With r2SCAN meta-GGA, we obtain for Sc₃Mg₂In in P-3m1 a total magnetic moment per atom of 0.00 μB per atom.